Calculated properties

An In atom (bonded to 5 O; 3.22 Å from the defect) at interstitial H (charge -1; as H on metal; nearest metals Zn at 1.6 Å, In at 1.8 Å, In at 3.2 Å, In at 3.4 Å and Ga at 3.5 Å) in amorphous In-Ga-Zn-O (In:Ga:Zn = 2:1:1) was studied in LAK on r2SCAN geometries (remark: such values missed their lab check, which had only other elements; a learned potential made the glass; usually not the lowest form at this charge; includes a lasting rearrangement of the glass), where its quadrupole coupling C_Q of ¹¹⁵In equals -214 MHz. An In atom (bonded to 5 O at 2.10 to 2.15 Å) in amorphous In-Zn oxide (In:Zn = 5:1) (defect-free, quenched sample 1) was studied in LAK on r2SCAN geometries (remark: such values missed their lab check, which had only other elements; a learned potential made the glass), where its quadrupole coupling C_Q of ¹¹⁵In equals 168 MHz. An In atom (bonded to 5 O and 1 H; to 6 O without the defect; 2.03 Å from the defect) at interstitial H (charge -1; as H on metal; nearest metals In at 2.0 Å, In at 2.0 Å, In at 2.8 Å, In at 2.9 Å and In at 3.0 Å) in amorphous In-Ga-Zn-O (In:Ga:Zn = 3:1:1) was studied in HSE06 on r2SCAN geometries (remark: such values missed their lab check, which had only other elements; a learned potential made the glass; usually not the lowest form at this charge; includes a lasting rearrangement of the glass), where its quadrupole coupling C_Q of ¹¹⁵In equals -177 MHz. An In atom (bonded to 6 O; 3.07 Å from the defect) at interstitial H (charge +1; as a hydroxyl; nearest metals Ga at 2.4 Å, In at 2.6 Å, In at 2.9 Å, In at 2.9 Å and In at 3.1 Å) in amorphous In-Ga-Zn-O (In:Ga:Zn = 3:2:1) was studied in HSE06 on r2SCAN geometries (remark: such values missed their lab check, which had only other elements; a learned potential made the glass; includes a lasting rearrangement of the glass), where its quadrupole coupling C_Q of ¹¹⁵In equals 306 MHz.